First-principles data

The V_{O} defect in ScLi2O2F (space group Pmmn, orthorhombic) was studied in the study of a defect (r2SCAN, against HSE06's band edges), where its O vacancy formation energy under O-poor conditions with the Fermi level at mid-gap equals -0.60 eV.